RPBE//rev-vdW-DF2 run on reaction ZrCpCl3* → ZrCl3* + (Cp)* on Al-terminated D023-ZrAl3(110) (remark: this method puts whole depositions too far uphill) finished: reaction energy (each species adsorbed separately) = 0.33 eV
binary-encounter-Bethe (BEB) theory on Hartree-Fock orbitals with an ωB97M-V threshold run on gaseous Ga(iPr)3, name: triisopropylgallium (remark: this method missed its lab check) finished: peak total electron-impact ionization cross section = 28.0 Å²
rev-vdW-DF2//r2SCAN+rVV10 run on HfO2(-111) (monoclinic, fluorinated surface, 18.3 F/nm²), reaction Hf* + 4 F* + pyridine(g) → Hf vacancy + HfF4(py)(g) (py = pyridine) at a top Hf atom (originally bonded to 6 F; already out on the surface, 6.3 Å from its lattice site), rebuilt surface geometry, in-plane cell area 1.31 nm² (remark: not checked against measurements; the surface has many rebuilt forms, and lower ones may exist; the surface is metastable, as it has a lower form) finished: overall reaction energy per atom removed = 0.96 eV
LAK on r2SCAN geometries run on a-In-Ga-O (cation ratio In:Ga = 1:2), In atom (bonded to 6 O; 4.00 Å from the defect) at an O vacancy holding one H (charge -1; as H on metal; the missing O was bonded to 1 In and 2 Ga; nearest metals Ga at 1.8 Å, In at 2.1 Å, Ga at 2.4 Å, In at 3.0 Å and Ga at 3.6 Å) (remark: such values missed their lab check, which had only other elements; a learned potential made the glass; it may ionize in a larger cell; metals trap two of the electrons, and in HSE06 such forms are almost never as stable as charge +1) finished: quadrupole coupling C_Q of ¹¹⁵In = -201 MHz
r2SCAN on HSE06 geometries run on sinoite (Si2N2O), Co_{Si}, charge 0, spin 5/2, about C1 symmetry, nucleus: Si with 1 O at 1.62 Å and 3 N at 1.71 to 1.73 Å, 2.98 Å from the atom with the most spin (remark: the isotropic part lacks core polarization) finished: isotropic ²⁹Si hyperfine coupling a = -1.66 MHz, axial ²⁹Si hyperfine coupling b (A∥ = a + 2b) = -0.67 MHz
r2SCAN-D4/SMD//B3LYP-D4 run on reaction of H3PO4 with Ti(OH)3–OTi(OH)3 (model compound for TiO2) that cleaves the Ti–O linkage in aqueous solution, extra explicit waters: 2, etchant: 1 M, path: new group binds to the metal first (remark: this method missed its lab check; the change with temperature is unreliable; B3LYP-D4 and ωB97M-V disagree, so the saddle may be misplaced; the metal has fewer neighbors than in many solids, so may react far more easily than its film; the metal may hold too few waters; ωB97M-V's barriers on metals are below measured ones; forms with a further bridge, which can be much lower, were left out) finished: log10 of the Eyring rate per bond in s⁻¹ (80 °C, 1 mol/L of etchant) = 4.7, log10 of the Eyring rate per bond in s⁻¹ (160 °C, 1 mol/L of etchant) = 6.4
rev-vdW-DF2 run on transition state for fluorine diffusion into stepped rhodium(211), 1.4 × 10¹⁴ F atoms/cm², between the preferred adsorption site and the preferred site up to 2.15 Å below the surface (remark: the saddle leads to a state with a displaced host atom) finished: largest displacement of a host atom = 1.52 Å, strain energy of the host lattice = 1.99 eV
LAK ΔSCF on r2SCAN geometries run on a-In-Zn-O (cation ratio In:Zn = 5:1), In atom (neighbours O at 2.09, 2.15, 2.15, 2.19, 2.20 and 2.22 Å; nearest metal In at 3.07 Å; 2.77 Å from the defect) at interstitial H (charge +1; as a hydroxyl; nearest metals In at 2.6 Å, In at 2.6 Å, In at 2.6 Å, In at 2.8 Å and Zn at 2.8 Å) (remark: not checked against measurements; a learned potential made the glass; includes a lasting rearrangement of the glass; without the cell's charged background, about 0.2 eV higher per unit of positive charge) finished: core-level In 3d binding-energy shift (relative to its element's mean in the defect-free film) = -0.36 eV
r2SCAN+rVV10 run on rock salt Zn0.67Mg0.33O with In on 8.33% of the cation sites and compensating vacancies on 4.17% of the cation sites, stress-free, one quasi-random Zn26Mg16In4O48 cell (remark: not checked against measurements) finished: lattice constant a = 4.268 Å
RPBE on r2SCAN geometries run on orthorhombic IrSi [Pnma], Cr_{Ir}, Δμi ≤ 0 and vacancy E_f ≥ 0 as the only bounds on the rich limits, no limits from other compounds (remark: not checked against measurements) finished: solution energy (Ir-rich, Cr from bulk Cr) = 0.96 eV, solution energy (Si-rich, Cr from bulk Cr) = -0.37 eV
optB86b-vdW on r2SCAN geometries run on cubic WN [Pm-3m], migration of the K interstitial (remark: not checked against measurements) finished: migration barrier (in all three dimensions) = 3.93 eV, solution energy at the highest saddle (against bulk K) = 9.53 eV
GGA-PBEsol run on a single In adatom on Mo(100) (remark: probably depends on the cell's size) finished: energy change on exchange with a surface atom = 0.206 eV
r2SCAN+rVV10 run on adsorbate-free Pt(111), surface Pt atom (bonded to 9 Pt, and to C of the adsorbate; 0.1 Å above the adsorbate-free surface's top heavy atom; one of 2 alike) beside the adsorbed product of the step Ni(CO)4 → Ni(CO)3* + CO*, θ = 0.94 nm⁻² (remark: the program warned about the relaxation's electronic state; the product may have lower forms) finished: shortest bond length Pt-Pt = 2.69 Å, longest bond length Pt-Pt = 2.87 Å, bond length Pt-C (to the adsorbate) = 2.08 Å
r2SCAN with HSE06 band edges + a polaron self-interaction correction run on GaAl7N8 [Cm], Ca on Al's site, an ordered alloy, on the 2a site with 4 N neighbours at a mean 1.90 Å (remark: the host's gap may be too narrow; this method missed its lab check) finished: transition level above valence band (0/-1) = 1.37 eV, transition level below conduction band (0/-1) = 3.86 eV
detailed balance with unit sticking on optB88-vdW//rev-vdW-DF2 run on SiCl3OC(CH3)(CHC(CH3)(O)) adsorbed on Ni/Si-terminated NiSi(010) (axes b < a < c) (remark: the same calculation in rev-vdW-DF2 missed its lab check on binding energies; a lower, chelated state may have been missed) finished: log10 of the desorption rate constant in s⁻¹ (200 °C) = -6.0, log10 of the desorption rate constant in s⁻¹ (300 °C) = -1.5, log10 of the desorption rate constant in s⁻¹ (400 °C) = 1.7
LDA on r2SCAN+rVV10 geometries run on tetragonal P4mm PbZr0.5Ti0.5O3(001) slab between two Ir-terminated IrAl(001) contacts held at the same potential, 16 cation planes thick, ending in (Zr,Ti)O2 below and PbO above, ordered alloy, CsCl-type IrAl strained to fit the film, abrupt single-domain model (remark: not checked against measurements; the electrode is strained by up to 5.7%; sensitive to the k-mesh; carriers spilled into the film in r2SCAN+rVV10, so barriers and fields reflect a pinned band edge, not the interface) finished: difference between the polarities in the two interfaces' mean electron barrier (polarized up minus down) = 0.51 eV
rev-vdW-DF2//r2SCAN+rVV10 run on TiO2 termination of the clean tetragonal SrTiO3(001) surface, etch step *OH + *OH → *O + H2O(g) (H2O forming from OH and a neighbouring OH; once the site has reacted with 2 HCl), A = 1.21 nm² per surface cell (remark: not checked against measurements; a better way to the gas may need less; the initial surface may have a lower form) finished: overall barrier (largest rise from any state to a later one, desorption included) = 1.73 eV
r2SCAN+rVV10 run on OH-covered β-Ga2O3(010) (terminal hydroxyl density 5.8 nm⁻², bridging hydroxyl density 5.8 nm⁻²), C atom (in C8H26HfN4; bonded to 3 H and N; one of 8 alike) of reacted Hf(NMe2)4 (turned into C8H26HfN4 (with H2 from the slab, on O)), θ = 0.73 nm⁻² (remark: other products may be lower) finished: shortest bond length C-H = 1.09 Å, longest bond length C-H = 1.10 Å, bond length C-N = 1.45 Å, height above the adsorbate-free surface's top heavy atom = 2.6 Å
HSE06 on r2SCAN geometries run on amorphous In-Ga-Zn oxide (In:Ga:Zn = 2:1:2), O atom (bonded to 2 In, 1 Ga and 1 Zn; to 1 In, 1 Ga and 1 Zn without the defect; 2.66 Å from the defect) at an O vacancy holding one H (charge -1; as H on metal; the missing O was bonded to 2 In and 1 Ga; nearest metals Ga at 1.6 Å, In at 1.6 Å, In at 2.8 Å, Ga at 3.2 Å and Zn at 3.5 Å) (remark: such values missed their lab check; a learned potential made the glass; it may ionize in a larger cell; metals trap two of the electrons, and in HSE06 such forms are almost never as stable as charge +1) finished: quadrupole coupling C_Q of ¹⁷O = 1.10 MHz
PBEsol at r2SCAN's lattice run on c-BN, H_{i}–Si_{B} complex, charge 0, C3v symmetry, local vibrational mode: the 2nd highest of 2, 2-fold degenerate finished: harmonic wavenumber = 1789 cm-1
GGA-PBEsol run on GaSb, Y_{Ga}, neutral, Y relaxed off-center, resembling a vacancy-interstitial pair (remark: from a small supercell, whose images affect the defect strongly) finished: distance from Y to Ga (the 3 nearest Ga among the neighbors of Y and of its starting site) = 2.94 Å, distance from Y to Sb (the 3 nearest Sb among the neighbors of Y and of its starting site) = 2.96 Å, distance from Y to Sb (the 4th to 6th nearest Sb among the neighbors of Y and of its starting site) = 3.19 Å, distance from Y to Sb (the 7th nearest Sb among the neighbors of Y and of its starting site) = 4.62 Å
DD-PBE0 on r2SCAN geometries run on an extra Y atom in amorphous SiO2 with one OH group to six Si, Fermi level at mid-gap (remark: not checked against measurements; the glass is a bond-switching model) finished: most stable charge state = 1 e
transition-state theory on PBEsol with r2SCAN+rVV10's prefactor run on a single Co adatom on Si(100)-(2×1), with one H on each dimer atom (remark: the same calculation in r2SCAN+rVV10 missed its lab check on barriers; it lies within the top layers, so is no ordinary adatom; the saddle lies beneath the surface) finished: rate per path of hopping in the easiest direction (25 °C) = 6.4e-09 s⁻¹, rate per path of hopping in the easiest direction (100 °C) = 0.00011 s⁻¹, rate per path of hopping in the easiest direction (250 °C) = 7.1 s⁻¹, rate per path of hopping in the easiest direction (400 °C) = 3300 s⁻¹
HSE06 ΔSCF on r2SCAN geometries run on a-Ga-Zn-O (cation ratio Ga:Zn = 2:1), Ga atom (with a share of the trapped electrons; neighbours O at 1.89, 1.90 and 1.97 Å; nearest metal Ga at 2.43 Å; 1.75 Å from the defect) at an O vacancy holding one H (charge -1; as H on metal; the missing O was bonded to 3 Ga; nearest metals Ga at 1.2 Å, Ga at 1.8 Å, Ga at 2.8 Å, Ga at 2.9 Å and Zn at 3.5 Å) (remark: not checked against measurements; a learned potential made the glass; metals trap two of the electrons; without the cell's charged background, about 0.2 eV higher per unit of positive charge) finished: core-level Ga 2p binding-energy shift (relative to its element's mean in the defect-free film) = -0.51 eV
ωB97X-D3(BJ) run on an intermediate of the gas-phase protolysis Pt(CH2CHCH2)2 + HI → Pt(CH2CHCH2)I + CH3CHCH2, singlet, whose only reacting bonds are the old Pt-C and the new Pt-I finished: Pt-C distance (bond that the reaction breaks) = 2.16 Å, Pt-C Mayer bond order (bond that the reaction breaks) = 1.60, H-I distance (bond that the reaction breaks) = 2.92 Å, H-I Mayer bond order (bond that the reaction breaks) = 0.04, Pt-I distance (bond that the reaction forms) = 2.63 Å, Pt-I Mayer bond order (bond that the reaction forms) = 0.74
GGA-PBEsol run on wurtzite InN [P63mc], interstitial O, charge +1, 1 unpaired electron (remark: from a small supercell, whose images affect the defect strongly) finished: distance from O to N (the nearest N) = 1.36 Å, distance from O to In (the 2 nearest In) = 2.17 Å
LAK on r2SCAN geometries run on non-crystalline In–Ga–Zn oxide with [In]:[Ga]:[Zn] = 3:1:1, In atom (bonded to 5 O; 2.75 Å from the defect) at an O vacancy (charge +2; the missing O was bonded to 3 In and 1 Zn; nearest metals In at 2.2 Å, In at 2.4 Å, Zn at 2.7 Å, In at 2.7 Å and Zn at 2.9 Å) (remark: such values missed their lab check, which had only other elements; a learned potential made the glass) finished: quadrupole coupling C_Q of ¹¹⁵In = -271 MHz
DD-PBE0 on HSE06 geometries run on β-Si3N4, Se_{N}, charge -2, spin 1/2, on the N site with 3 Si at a mean 1.74 Å, about C1 symmetry, nucleus: N with 3 Si at 1.71 to 1.79 Å, 1.79 Å from the atom with the most spin (remark: this charge is never the stable one) finished: isotropic ¹⁴N hyperfine coupling a = 42.0 MHz, axial ¹⁴N hyperfine coupling b (A∥ = a + 2b) = 2.98 MHz, quadrupole coupling eQVzz/h of ¹⁴N = -2.38 MHz, net spin on the atom (in its Voronoi cell) = 0.073 electrons
optB88-vdW//rev-vdW-DF2 run on CH3OH* dissociation into CH3* and OH* on Ru(0001) with 2.9 preadsorbed CH2CHCH2 per nm², lateral cell area: 1.02 nm² (remark: the same calculation in rev-vdW-DF2 missed its lab check on clean surfaces' barriers; the program warned about an electronic state; a lower path, on which other bonds change too, may exist) finished: activation barrier from the adsorbed reactant = 1.58 eV, reverse activation barrier from the separately adsorbed products = 2.29 eV, energy of the transition state relative to the gas-phase reactant = 0.95 eV
ωB97M-V/SMD//B3LYP-D4 run on the aqueous cleavage of the Si-O bond of Si(OSiH3)F2-OSiH3 (a cluster model of SiO2) by HF2⁻, no further explicit waters, etchant at 1 mol/L, associative path (remark: this method missed its lab check; with so few waters the separated reactants lie too high, so the etchant seems too reactive) finished: electronic energy of the third transition state relative to the separated reactants (Si-O breaks) = -67.9 kJ/mol, electronic energy of the product complex relative to the separated reactants = -90.9 kJ/mol
r2SCAN+rVV10 run on hydroxylated α-Al2O3(1-102), with 4.1 terminal OH and 4.1 bridging OH per nm², after adsorbing 6.6 HCl per nm², 1.22 nm² cell (remark: a rebuilt layer, which a real surface needn't reach; the starting surface has a lower form) finished: mean Bader charge before the modification (lifted surface Al bonded to 3 Cl of the added atoms) = 2.58 e, mean Bader charge after the modification (lifted surface Al bonded to 3 Cl of the added atoms) = 2.50 e
r2SCAN with HSE06 band edges run on hexagonal La2O3, Fe_{La} (remark: less sure for a partly filled d or f shell; r2SCAN misplaces the host's 4f levels; the host's gap may be too narrow; this method missed its lab check) finished: transition level above valence band (0/-1) = 3.33 eV, transition level below conduction band (0/-1) = 1.96 eV, transition level above valence band (-1/-2) = 4.24 eV, transition level below conduction band (-1/-2) = 1.05 eV